Computed values

Ba-La-Hg compound BaLa₂Hg₃ (space group P4/mmm), constrained to the CaLa₂Hg₃ lattice by HSEsol (remark: without LO-TO splitting) -> highest zone-center phonon 106 cm⁻¹